At the PET-OMAD-S+D3(BJ) (machine-learned potential) level, SeS2 in C2 (P1 order with 33% unlike pairs) (remark: doubtful: it relaxed to a cell whose proportions differ from the given one's by over 8%) shows an energy relative to the C2 ordering with 67% unlike pairs of -11.97 meV/atom.
At the PBEsol level, ordered Hf0.5Zr0.5SSe in #1 (P1 ordered phase, 50% dissimilar pairs) shows an energy relative to the C2 ordering with 67% unlike pairs of -0.016 meV/atom.